Computed values

* rhombohedral LiIn$_3$Bi [No. 160]: r2SCAN+rVV10 hyperbolic window width ΔE 0.19 eV, C* (CIE L*C*h) 8, CIELAB lightness 71, red–green coordinate a* 5, b* value -7, minimum plasma energy over polarizations 1.94 eV
* tetragonal Rh$_2$BeZn [No. 123]: r2SCAN average volume per atom 12.0 Å³ per atom
* monoclinic Cs$_2$PoSe$_3$ [No. 8]: r2SCAN+rVV10 calculated density 5.08 g/cm³, atomization energy per atom 2.88 eV per atom
* cubic HoCd [No. 221]: PBEsol, Reuss's bound at 300 K Reuss lower bound on the bulk modulus at T = 300 K from GGA-PBEsol 63 GPa
* orthorhombic Y$_3$Rh [No. 62]: r2SCAN+D4, from the Fermi surface mean plasma frequency 1.92 eV
* Cs2SBr4 [P4/mmm]: r2SCAN+rVV10 with independent particles and HSE06's gap, where absorption reaches 1 per μm (remark: 0.93 eV above the gap) threshold energy hν for an absorption coefficient of 1 per micron 3.73 eV
* alpha-BiBO, gap: HSE06: the Bethe-Salpeter equation (on r2SCAN's bands, from HSE06's gap) optical gap (first bright exciton, based on the HSE06 fundamental gap) 4.78 eV
* hexagonal CuSCN (copper thiocyanate) [No. 186]: HSE06, on the structure from r2SCAN ε$_∞$ (HSE06) 4.02
* trigonal Be$_3$CrO$_6$ [No. 157]: r2SCAN average volume per atom 9.4 Å³ per atom
* orthorhombic KTaB$_2$O$_6$ [No. 31]: r2SCAN+rVV10 average volume per atom 13.2 Å³ per atom
* LiBiS2 [Fd-3m]: r2SCAN+D4 CBM effective mass 0.39 m₀
* hexagonal palladium monotelluride, wavelength: 633, thickness: 10: r2SCAN+rVV10 minimum plasma energy over polarizations 5.19 eV, plasma frequency anisotropy ω$_p$,mid/ω$_p$,max along the principal axes 0.76